Computed values

HfMoO5 (space group Amm2) (at 2 GPa) was studied in PBEsol (remark: doubtful: the average over energy may be far from the value at the Fermi level itself, and can even change the other way), where its DOS near EF (about ±0.2 eV) equals 0.372 states/eV per atom. Hf4WS4Se6 (space group P3m1) was studied in HSE06 (remark: doubtful: the average over energy may be far from the value at the Fermi level itself, and can even change the other way), where its DOS near EF (about ±0.4 eV) equals 0.157 states/eV per atom. Within LDA, Bi2GeN (space group P63/mmc) (remark: doubtful: it includes the strain energy of another functional's geometry) is found to have a formation enthalpy of 0.53 eV atom⁻¹. Within LDA, NbIr8 (space group I4/mmm) is found to have a DOS near EF (about ±0.2 eV) of 0.879 states/eV per atom. Within SevenNet-0 (machine-learned potential), SbInF6 (space group R-3) (-1.5% biaxial strain in the (0001) plane) (remark: doubtful: it relaxed to a cell whose proportions differ from the given one's by over 8%) is found to have a volume of 18.4 Å³ per atom. Within MS1, Ti4AuAsO2 (space group P-6m2) is found to have a DOS near EF (about ±0.2 eV) of 0.435 states/eV per atom. Within r²SCAN, Ca2TiO4 (space group I4/mmm) is found to have a strong-absorption onset (α = 10 μm⁻¹) of 3.658 eV, a 589 nm reflectivity of 15.10 %, a refractive index at 589 nm of 2.271, a k (589 nm) of 0.000, a refractive index at 193 nm of 2.304 and a k (193 nm) of 1.003. Co2RuSi2 (space group R3m) was studied in HSE06, where its calculated VBM–CBM gap equals 0.00 eV. Within r²SCAN, In6GaSb7 (space group R3) is found to have a formation enthalpy of -0.24 eV atom⁻¹. Within EAM (force field), Fe3Pd2Pt4Ni3 (space group P2/m) is found to have a volume of 12.8 Å³ per atom. Ni5PdGe3 (space group Amm2) was studied in LDA, where its DOS near EF (about ±0.2 eV) equals 0.297 states/eV per atom. TiCu2Al5 (space group I4/mmm) was studied in HSE12, where its lowest optical phonon frequency at Γ (imaginary shown as negative) equals 132.3 cm⁻¹. Within rVV10, PdNb2Te6 (space group C2/m) (-1.5% uniaxial strain along [010]) is found to have a DOS near EF (about ±0.2 eV) of 0.276 states/eV per atom, an E_strained − E_unstrained of 1.457 meV atom⁻¹ and a uniaxial normal stress (compression negative) of -1.200 GPa. Within r²SCAN, W3MoCu2Co10 (space group P4/mmm) is found to have a magnetic moment of 0.30 μ_B/atom. CaYCo2Ga (space group Imm2) was studied in r²SCAN, where its DOS near EF (about ±0.2 eV) equals 0.752 states/eV per atom, its VRH shear modulus G equals 34.77 GPa, its VRH Young's modulus equals 91.87 GPa, its Poisson's ratio (Voigt–Reuss–Hill average) equals 0.321, its isotropic aggregate VP equals 4.794 km s⁻¹ and its transverse sound velocity vt of the polycrystalline aggregate equals 2.461 km s⁻¹. In6N2P3Sb (space group Pm) was studied in PET-OMat-S (machine-learned potential) (remark: without LO-TO splitting), where its ω_max(Γ) equals 468 cm⁻¹.